Calculated properties

| Crystal | Theory | Remark | Reaction energy without zero-point or thermal corrections [eV] | Reaction free energy at 200 °C with each gas at 1 bar [eV] | Reaction free energy at 300 °C with each gas at 1 bar [eV] | Reaction free energy at 400 °C with each gas at 1 bar [eV] |
|---|---|---|---|---|---|---|
| reaction MoCp2Cl2(g) + SiH4(g) → Mo(s) + 2 CpH(g) + SiCl2(g) + H2(g) | RPBE//rev-vdW-DF2 | this method missed its lab check, putting depositions too far uphill | 0.36 | -1.30 | -1.63 | -1.96 |
| reaction MoH2Cp2(g) + 3 SiH2I2(g) → MoSi2(s) + SiI2(g) + 5 C2H2(g) + 2 H2(g) + 4 HI(g) | rev-vdW-DF2 | this method missed its lab check, putting depositions too far uphill | 12.83 | 6.49 | 5.32 | 4.14 |
| reaction Cu(P(CH3)3)Cp(g) + 1/3 (CH3)2NNH2(g) → Cu(s) + CpH(g) + P(CH3)3(g) + 1/3 CH3NCH2(g) + 1/6 N2(g) | r2SCAN+rVV10//rev-vdW-DF2 | this method missed its lab check, putting depositions too far uphill | -0.07 | -0.95 | -1.11 | -1.26 |
| reaction Ru(C2H5)Cp(CO)2(g) + 71/8 O2(g) → Ru(s) + 9 CO2(g) + 13/4 H2(g) + 7/4 H2O(g) | r2SCAN+rVV10//rev-vdW-DF2 | this method missed its lab check, putting depositions too far uphill | -35.71 | -38.13 | -38.56 | -39.00 |